Computed values

r²SCAN with the gap of HSE06, with independent particles gives Au1 Bi1 O2 (P2_1/m) (gap: HSE06) a thickness for OD 3 at 193 nm of 67 nm, a n_film(193 nm) of 2.15 and a film extinction coefficient at 193 nm of 1.56.

r²SCAN+U with the gap of HSE06, with independent particles predicts that Mo1 O3 (R3c) (gap: HSE06) has a thickness for OD 3 at 193 nm of 53 nm, a n_film(193 nm) of 1.40 and a film extinction coefficient at 193 nm of 2.06.